Crystal & System & Theory & Resistivity–mean free path product in the basal plane [10⁻¹⁶ Ω m²] & ρλ along the c-axis [10⁻¹⁶ Ω m²] & Strain energy [meV per atom] & Average in-plane stress (σxx + σyy)/2 (tensile > 0) [GPa] \\
\hline
β-brass (CuZn) & (111) plane strained biaxially by +1% & PBE & 7.360 & 7.273 & 1.691 & 2.222 \\